DFT results

crystal	symmetry	system	method	result
orthorhombic lanthanum indate	Pnma, #62	-	r²SCAN	first-shell La bond distance (max.) 2.962 angstrom
double perovskite LiLa2NbO6	-	(001) biaxial strain, ε = -1.2%	HSE	first-shell La bond distance (max.) 2.868 angstrom; εzz (z normal to the (001) plane) 1.244 %
La7YO12	Pm, #6	(001) biaxial strain, ε = -1.6%	HSE	first-shell La bond distance (max.) 2.956 angstrom; εzz (z normal to the (001) plane) 1.286 %
LaPt4CuGa2	C2/m, #12	(001) biaxial strain, ε = +0.75%	r²SCAN	first-shell La bond distance (max.) 3.129 angstrom; εzz (z normal to the (001) plane) -0.770 %
LaIrPd	Imma	-	r²SCAN	first-shell La bond distance (max.) 3.392 angstrom
LaScO2Se	Cmcm, #63	ε_[100] = +3.6%, uniaxial	HSE	first-shell La bond distance (max.) 2.417 angstrom; average Poisson strain -0.823 %
Ca3LaSe4	Cmmm	-0.75% uniaxial strain along [010]	r²SCAN	first-shell La bond distance (max.) 3.034 angstrom; average Poisson strain 0.097 %
low-temperature orthorhombic lanthanum cuprate	-	-	r²SCAN	first-shell La bond distance (max.) 2.736 angstrom
LaY3Co2In2	Cm	+2% biaxial strain in the (001) plane	r²SCAN	first-shell La bond distance (max.) 2.505 angstrom; εzz (z normal to the (001) plane) -1.305 %
La4PdAg3	Pmm2	+0.75% biaxial strain in the (001) plane	r²SCAN	first-shell La bond distance (max.) 3.366 angstrom; εzz (z normal to the (001) plane) -1.034 %